Computed values

the aqueous cleavage of the Ga-O bond of Ga(OH)2(H2O)-OSi(OH)3 (a cluster model of a silicate of Ga) by H2O2 (keeping its O-O bond), 3 further explicit waters, etchant at 1 mol/L, a path on which the metal first binds the new group; ωB97M-V/SMD//B3LYP-D4 (remark: this method missed its lab check; includes the metal's uptake of water; the metal may hold too few waters; forms with a further bridge, which can be much lower, were left out); Gibbs free energy at 25 °C of the 3rd intermediate (bond uncleaved, newly coordinated non-aqua ligand on the metal) minus that of the isolated reactants 19.2 kJ/mol; ΔG‡ of TS4 (Ga–O bond scission) measured from the separated reactants at 25 °C 37.2 kJ/mol; relative free energy of the product complex (PC) at 25 °C, with the sum of the isolated reactants set to zero 14.8 kJ/mol
Si-N cleavage reaction in the SiN_x wet etch by aqueous H3PO4 (model cluster SiF3-NHSiH3), 1 additional explicit water molecule(s), etchant 1 mol/L, associative pathway; PBE0-D3(BJ)/SMD//B3LYP-D4 (remark: this method missed its lab check); relative Gibbs energy of intermediate 3 (adduct, 25 °C, separated reactants = 0) -22.4 kJ/mol; ΔG_TS4 relative to infinitely separated reactants (Si-N broken, 2 H transferred), 25 °C 25.8 kJ/mol; relative free energy of the product complex (PC) at 25 °C, with the sum of the isolated reactants set to zero -46.5 kJ/mol